[HSE06 ΔSCF on r²SCAN+rVV10 geometries] silicon (100) surface in the 2×1 reconstruction with one hydrogen atom bonded to each dimer atom, C atom (in CH3O; bonded to 3 H and O) of reacted HCHO (turned into CH3O (with H from the slab, on Si)), coverage = 0.85/nm2 (remark: other products may be lower): core-level C 1s binding energy (from the vacuum level of the adsorbate-free surface, calibrated to one measured line) = 290.90 eV
[HSE06 ΔSCF on r²SCAN+rVV10 geometries] α-cristobalite SiO2(101) with 4.9 single silanols per nm², C atom (in a molecule with no bond to the surface; bonded to 3 H and C; one of 2 alike) of intact adsorbed 3-hexyne, coverage 0.61 per nm² (remark: its lab check passed, but had no case like this): core-level C 1s binding energy (from the vacuum level of the adsorbate-free surface, calibrated to one measured line) = 290.15 eV
[r²SCAN ΔSCF on r²SCAN+rVV10 geometries] bare monoclinic ZrO2(-111), C atom (bonded to 3 H and Si; one of 2 alike) of intact adsorbed SiMe2(NMe2)2, coverage 0.75 per nm² (remark: its lab check passed, but had no case like this): core-level C 1s binding energy (from the vacuum level of the adsorbate-free surface, calibrated to one measured line) = 289.59 eV
[PBEsol ΔSCF on r²SCAN+rVV10 geometries] hydroxylated α-Al2O3(0001), with 15.3 bridging OH per nm², C atom (bonded to 3 H and C; one of 3 alike) of intact adsorbed AlEt3, coverage 0.73 per nm² (remark: its lab check passed, but had no case like this): core-level C 1s binding energy (from the vacuum level of the adsorbate-free surface, calibrated to one measured line) = 288.63 eV
[r²SCAN ΔSCF on r²SCAN+rVV10 geometries] bare, unpassivated (110) NiAl, C atom (in C2H5; bonded to 2 H and C, and to Al and 2 Ni of the surface) of reacted GaEt3 (split into C4H10Ga (on Al and Ni) and C2H5 (on Al and Ni)), coverage = 1.08/nm2 (remark: its lab check passed, but had no case like this; other products may be lower): core-level C 1s binding energy (from the Fermi level, calibrated to one measured line) = 283.89 eV
[PBEsol ΔSCF on r²SCAN+rVV10 geometries] bare, unpassivated (100) TiN, C atom (bonded to 3 H and C; one of 2 alike) of intact adsorbed acetone, coverage = 0.86/nm2 (remark: its lab check passed, but had no case like this; the hole is probably overscreened in this small cell): core-level C 1s binding energy (from the Fermi level, calibrated to one measured line) = 284.82 eV
[RPBE ΔSCF on r²SCAN+rVV10 geometries] clean Mo(110), C atom (in C2H6N; bonded to 3 H and N; one of 2 alike) of the adsorbed product of the step Hf(NMe2)4 → Hf(NMe2)3* + NMe2*, coverage = 0.89/nm2 (remark: its lab check passed, but had no case like this; the product may have lower forms): core-level C 1s binding energy (from the Fermi level, calibrated to one measured line) = 285.40 eV
[PBEsol ΔSCF on r²SCAN+rVV10 geometries] gaseous dimethyl ether (Me2O), C atom (bonded to 3 H and O; one of 2 alike), one molecule in free space: core-level C 1s binding energy (from the vacuum level, calibrated to one measured line) = 292.22 eV, core-level C 1s binding-energy shift (relative to C bonded to 4 H in gaseous CH4) = 1.38 eV
[r²SCAN ΔSCF on r²SCAN+rVV10 geometries] bare Ru(0001), C atom (in C4H11OSi; bonded to 3 H and Si) of reacted SiMe3(OEt) (split into C4H11OSi (on Ru) and CH3 (on Ru)), coverage 0.99 per nm² (remark: its lab check passed, but had no case like this; other products may be lower): core-level C 1s binding energy (from the Fermi level, calibrated to one measured line) = 283.40 eV
[HSE06 ΔSCF on r²SCAN+rVV10 geometries] amorphous HfO2 surface at a coverage of 6.7 OH per nm², C atom (bonded to H and 2 N) of intact adsorbed imidazole, coverage = 0.84/nm2 (remark: its lab check passed, but had no case like this; one small patch, and a learned potential made the glass): core-level C 1s binding energy (from the vacuum level of the adsorbate-free surface, calibrated to one measured line) = 291.31 eV
[r²SCAN ΔSCF on r²SCAN+rVV10 geometries] gaseous tert-butanethiol (tBuSH), C atom (bonded to 3 C and S), one molecule in free space: core-level C 1s binding energy (from the vacuum level, calibrated to one measured line) = 291.52 eV, core-level C 1s binding-energy shift (relative to C bonded to 4 H in gaseous CH4) = 0.68 eV, initial-state part of the C 1s shift (relative to C bonded to 4 H in gaseous CH4) = 1.99 eV, final-state (screening) part of the C 1s shift (relative to C bonded to 4 H in gaseous CH4) = -1.31 eV
[PBEsol ΔSCF on r²SCAN+rVV10 geometries] bare cubic TaN(100), distorted, C atom (bonded to 3 H and Si; one of 3 alike) of intact adsorbed SiMe3(NMe2), coverage 0.65 per nm² (remark: its lab check passed, but had no case like this; the thin slab distorts; the surface is metastable, as it has a lower form; the slab is probably too thin, so it may be 0.4 eV off; at best metastable, as a reacted form is lower; the hole is probably overscreened in this small cell): core-level C 1s binding energy (from the Fermi level, calibrated to one measured line) = 285.31 eV
[RPBE ΔSCF on r²SCAN+rVV10 geometries] clean Ir(111), C atom (bonded to 2 H and O, and to Ir of the surface) of intact adsorbed HCHO, coverage = 0.98/nm2 (remark: at best metastable, as a reacted form is lower): core-level C 1s binding energy (from the Fermi level, calibrated to one measured line) = 284.40 eV
[RPBE ΔSCF on r²SCAN+rVV10 geometries] gaseous tris(acetylacetonato)iridium (Ir(acac)3), C atom (bonded to O and 2 C; one of 6 alike), one molecule in free space (remark: its lab check passed, but lacked some of these elements): core-level C 1s binding energy (from the vacuum level, calibrated to one measured line) = 291.25 eV, core-level C 1s binding-energy shift (relative to C bonded to 4 H in gaseous CH4) = 0.41 eV
[r²SCAN ΔSCF on r²SCAN+rVV10 geometries] clean Co(0001), C atom (in CO; bonded to O, and to 3 Co of the surface) of the adsorbed product of the step Ru(dmbd)(CO)3 → Ru(dmbd)(CO)2* + CO* (dmbd = 2,3-dimethylbutadiene), coverage = 1.19/nm2 (remark: its lab check passed, but had no case like this; the product may have lower forms): core-level C 1s binding energy (from the Fermi level, calibrated to one measured line) = 285.19 eV
[HSE06 ΔSCF on r²SCAN+rVV10 geometries] bare Si0.5Ge0.5(100), with buckled dimers (p(2×2)), C atom (bonded to 2 C and O) of intact adsorbed hexafluoroacetylacetone (enol), coverage 0.82 per nm² (remark: its lab check passed, but had no case like this; one random arrangement of the alloy; less sure, as electrons probably drifted into a level that the hole pulls down): core-level C 1s binding energy (from the vacuum level of the adsorbate-free surface, calibrated to one measured line) = 291.61 eV